Br2H4MgO2 in C2/m, No. 12 / HSE / calculated band-gap energy: 5.61 eV
ordered Mg0.75Zn0.25Te in Cm, No. 8 / HSE / ρ_calc: 4.134 g/cm^3 / mean nearest-neighbour distance: 2.732 Å / a: 16.71 Å / length of lattice vector b: 4.507 Å / lattice parameter c: 7.830 Å / cell angle beta (conventional cell): 117.9 degrees
HfN2Nb in P-3m1, No. 164 / GGA-PBEsol (remark: without LO-TO splitting) / top zone-centre optical mode: 655 cm-1
C4Si2TaTi in P3m1, No. 156 / HSE (remark: doubtful: it includes the strain energy of another functional's geometry) / heat of formation: -0.13 eV atom⁻¹